First-principles data

Compound, Case, Theory, Mean Ga–C bond distance [angstrom], Mean Ga–N bond distance [angstrom], Closest approach of hydrogen atoms in different molecules [angstrom], Minimum intermolecular C–H distance [angstrom], Closest approach of carbon atoms in different molecules [angstrom], Minimum intermolecular Ga–C distance [angstrom]
solid Ga2(C4H11N2)2(Me)4 (C4H11N2 has SMILES CC(C)(C)N[NH-]), "molecular crystal, space group Pca21, 4 formula units per primitive cell, an ordered model of a disordered crystal", rev-vdW-DF2, 1.979, 2.046, 2.20, 2.83, 3.81, 4.05